We ran optB88-vdW//r2SCAN+rVV10 on the reaction O-H* + Al(iBu)3 → O-Al(iBu)2* + isobutane (Al(iBu)3 = triisobutylaluminium) at a full inhibitor layer of (dimethylamino)trimethylsilane (bound by SiMe3(NMe2) + H* → SiC3H9* + C2H7N; 0.7 per nm²) on methylated a-SiO<sub>2</sub> representing SiOCH, with surface densities of 2.8 nm⁻² for Si-CH<sub>3</sub> and 1.4 nm⁻² for OH (in-plane cell area 1.45 nm²) (remark: not checked against measurements; one patch of a glass that a learned potential made; the slab may have a lower form) and found that its transition-state energy (relative to the separated reactants) is 0.35 eV, its activation barrier (from the adsorbed state) is 1.56 eV, its shift of the transition-state energy by the inhibitor (inhibited less uninhibited surface, each at its best site) is 1.60 eV, its reaction energy (from the separated reactants to the adsorbed products) is -2.13 eV and its reaction energy (from the separated reactants to the separated products) is -1.63 eV.